First-principles data

LDA on r2SCAN+rVV10 geometries run on freestanding (111)-oriented monoclinic ZrO₂ (P21/c) thin film with a thickness of 5 cation layers, -3% in-plane biaxial strain, unpassivated (remark: not checked against measurements) finished: specific surface energy (mean of both faces, relative to the equally strained crystal) = 1.43 J/m², energy difference ΔE relative to the undeformed monoclinic (P21/c) bulk crystal = 442.5 meV per cation, E_rel of the parent bulk at equal strain (ref. unstrained bulk m-phase, P21/c) = 28.4 meV per cation, unsigned vacuum potential jump ΔV_vac between opposite faces = 0.00 eV
r2SCAN ΔSCF run on amorphous oxide with a metal composition of In:Ga:Zn = 2:1:2, Ga atom (with a share of the trapped electrons; neighbours O at 1.91, 1.96 and 1.99 Å; nearest metal Ga at 2.54 Å; 1.62 Å from the defect) at an O vacancy (charge 0; the missing O was bonded to 1 In and 2 Ga; nearest metals Ga at 1.6 Å, Ga at 1.6 Å, In at 2.7 Å, Ga at 3.2 Å and Zn at 3.3 Å) (remark: not checked against measurements; a learned potential made the glass) finished: EB(Ga 2p) − ⟨EB(Ga 2p, defect-free film)⟩ = 0.14 eV
PBEsol run on monolayer GeSe in the SnS structure, +1% equibiaxial strain, uniform 180° polarization switching, no cell relaxation (remark: not checked against measurements) finished: polarisation switching barrier = 29.98 meV per 4-atom cell
a mean-field microkinetic model on optB88-vdW//rev-vdW-DF2 (worse than guessing on published processes) run on thermal Ru ALD on Ru(0001) with Ru(cod)(CO)₃ as the precursor and then HCOOH as the co-reactant, doses: 10 Pa for 2 s then 100 Pa for 10 s, with 5 s purges, cod: 1,5-cyclooctadiene (remark: this model missed its lab check; the model has no sink for the precursor's carbon, so any that stays limits growth; self-limited growth; the cycles swing, perhaps falsely, and their mean is taken) finished: net Ru loading per cycle at T = 400 °C = 0.74 atoms/nm²